[r2SCAN-D4] Rh2(but-2-ynedioate)₂(1,4-diazabicyclo[2.2.2]octane): binding of CF4 = 21.8 kJ/mol, binding of NF3 = 19.3 kJ/mol, binding of CHF3 = 29.8 kJ/mol, largest sphere that passes = 5.7 Å
[PBE-D4] Rh2(acetylenedicarboxylate)(acetylenedicarboxylate)(tetrazine): binding of CF4 = 21.4 kJ/mol, binding of NF3 = 17.5 kJ/mol, binding of CHF3 = 33.4 kJ/mol, largest sphere that passes = 5.8 Å
[PBE-D4] Cu2(acetylenedicarboxylate)(fumarate)(dabco): binding of CF4 = 18.6 kJ/mol, binding of NF3 = 17.2 kJ/mol, largest sphere that fits = 6.64 Å, largest sphere that passes = 5.4 Å